crystal, symmetry, case, functional, remark, result
Au8Ag3Al2, "Cmmm, no. 65", "(010) face, 14.9-Å-thick slab", HSE12, doubtful, electronic DOS in a window of about ±0.2 eV centered on the Fermi energy 0.182 states/eV per atom
NbAu4, -, "slab cut parallel to the (0001) plane, ~12 Å thick ({111} of the parent cubic lattice), outermost Au replaced by Hg", MGGAC, -, electronic DOS in a window of about ±0.2 eV centered on the Fermi energy 0.592 states/eV per atom
NbRh, "Pmma, no. 51", "(110) face, 5.1-Å-thick slab", DFT-PBEsol, -, electronic DOS in a window of about ±0.2 eV centered on the Fermi energy 0.939 states/eV per atom
BaSrPdGa, "R3m, no. 160", "(11-20) face, 6.7-Å-thick slab", N12-SX, -, electronic DOS in a window of about ±0.2 eV centered on the Fermi energy 0.594 states/eV per atom
AgCu2Al, P4mm, "(110) surface, 4.3 Å film", r²SCAN+D3(BJ)+SOC, -, electronic DOS in a window of about ±0.2 eV centered on the Fermi energy 0.522 states/eV per atom
CaCu4Zn2, -, "slab cut parallel to the (101) plane, roughly 8 angstroms thick, using the ordered phase's crystallographic axes, outermost copper atoms replaced by gold", DFT-r2SCAN, doubtful, electronic DOS in a window of about ±0.2 eV centered on the Fermi energy 0.308 states/eV per atom
LaY4Ag, P4/mmm, -, DFT-HSE06, -, electronic DOS in a window of about ±0.2 eV centered on the Fermi energy 1.271 states/eV per atom
TiTe (titanium(II) telluride), "Pnma, no. 62", -, HISS+SOC, -, electronic DOS in a window of about ±0.2 eV centered on the Fermi energy 0.164 states/eV per atom
LaScAl2, P4/mmm, "(110) surface, 12.5 Å film", r²SCAN+SOC, -, electronic DOS in a window of about ±0.2 eV centered on the Fermi energy 0.655 states/eV per atom
PdAg2, "I4/mmm, no. 139", -, DFT-HSE06, -, electronic DOS in a window of about ±0.2 eV centered on the Fermi energy 0.278 states/eV per atom; Fermi velocity averaged over the Fermi surface 10.39 10⁵ m/s
YMnAu4, -, "slab cut parallel to the (110) plane, slab thickness of about 8 Å", AM05, -, electronic DOS in a window of about ±0.2 eV centered on the Fermi energy 0.517 states/eV per atom; spin polarisation of the electronic states near the Fermi level -20.75 %; maximum local spin moment 4.114 μB
ScHfN, "P3m1, no. 156", "(11-20) face, 6.4-Å-thick slab", r²SCAN+SOC, -, electronic DOS in a window of about ±0.2 eV centered on the Fermi energy 0.847 states/eV per atom
TaW4, I4/m, "(100) surface, 17.8 Å film", DFT (LDA), -, electronic DOS in a window of about ±0.2 eV centered on the Fermi energy 0.631 states/eV per atom
RhPd8, I4/mmm, "(110) surface, 5.8 Å film", r²SCAN+SOC, doubtful, electronic DOS in a window of about ±0.2 eV centered on the Fermi energy 2.019 states/eV per atom
Ir4Ni, "I4/m, no. 87", "(100) face, 8.9-Å-thick slab", vdW-DF-cx, -, electronic DOS in a window of about ±0.2 eV centered on the Fermi energy 1.321 states/eV per atom
La3ZnIn2, "P4/mmm, no. 123", "(110) face, 10.6-Å-thick slab", DFT-PBEsol, -, electronic DOS in a window of about ±0.2 eV centered on the Fermi energy 0.838 states/eV per atom
Ni3Ge4, C2/m, -, DFT-PBEsol, -, electronic DOS in a window of about ±0.2 eV centered on the Fermi energy 0.390 states/eV per atom; isotropic shear modulus μ (Hill approximation) 60.77 GPa; isotropic Young's modulus in the Voigt–Reuss–Hill (VRH) scheme 160.0 GPa; Poisson's ratio (Voigt–Reuss–Hill average) 0.317; isotropic aggregate V_P 5.327 km/s; polycrystalline transverse sound velocity 2.760 km/s
Ag2AsS3, "Imm2, no. 44", -, r²SCAN+D3(BJ)-ATM, doubtful, electronic DOS in a window of about ±0.2 eV centered on the Fermi energy 0.362 states/eV per atom
Ga5Ge, "Cmmm, no. 65", -, SG4, -, electronic DOS in a window of about ±0.2 eV centered on the Fermi energy 0.364 states/eV per atom
CaSc2Pt3, "P4/mmm, no. 123", "(110) face, 9.2-Å-thick slab", r²SCAN+SOC, doubtful, electronic DOS in a window of about ±0.2 eV centered on the Fermi energy 0.513 states/eV per atom
SrPd4Bi2, "P42/mnm, no. 136", "(001) face, 10.9-Å-thick slab", r²SCAN+SOC, -, electronic DOS in a window of about ±0.2 eV centered on the Fermi energy 0.627 states/eV per atom
ScGe, I41/amd, "(001) surface, 10.0 Å film", DFT-PBEsol, -, electronic DOS in a window of about ±0.2 eV centered on the Fermi energy 0.767 states/eV per atom
TiWP2, "P-3m1, no. 164", "(11-20) face, 11.2-Å-thick slab", optB86b-vdW, -, electronic DOS in a window of about ±0.2 eV centered on the Fermi energy 0.709 states/eV per atom
LaY2In, "I-4m2, no. 119", -, DFT-r2SCAN, -, electronic DOS in a window of about ±0.2 eV centered on the Fermi energy 1.214 states/eV per atom; Fermi velocity averaged over the Fermi surface 2.553 10⁵ m/s